DFT results

RbF(100) (Fm-3m)/PbTe(100) (Fm-3m) interface / r²SCAN+rVV10 with HSE06 band edges / valence offset (film less substrate) -4.00 eV / conduction offset (film less substrate) 3.36 eV